DFT results

Calculations on B trapped at a vacancy of Zr in ZrC (space group #225) with r²SCAN (remark: not checked against measurements; the lone vacancy reconstructs, with host C displaced off the lattice sites) yield a log₁₀(N_vac/N_host) for a trapped B fraction of 0.5 at T = 100 °C of -54.9, a log₁₀(N_vac/N_host) for a trapped B fraction of 0.5 at T = 400 °C of -30.6 and a log₁₀(N_vac/N_host) for a trapped B fraction of 0.5 at T = 800 °C of -19.4.

Calculations on B trapped at a vacancy of Al in Ti2AlN (space group #194) with r²SCAN (remark: not checked against measurements) yield a log₁₀(N_vac/N_host) for a trapped B fraction of 0.5 at T = 100 °C of -26.7, a log₁₀(N_vac/N_host) for a trapped B fraction of 0.5 at T = 400 °C of -15.7 and a log₁₀(N_vac/N_host) for a trapped B fraction of 0.5 at T = 800 °C of -10.6.